Computed values

amorphous InGaZnO4 of low density (5.53 g/cm³), O atom (bonded to 2 In and 2 Zn; 3.79 Å from the defect) at interstitial H (charge -1; as a hydroxyl; nearest metals Zn at 2.3 Å, In at 2.6 Å, Zn at 2.9 Å, In at 2.9 Å and Ga at 2.9 Å) by HSE06 on r2SCAN geometries (remark: such values missed their lab check; a learned potential made the glass; metals trap two of the electrons, and in HSE06 such forms are almost never as stable as charge +1) => quadrupole coupling C_Q of ¹⁷O 2.01 MHz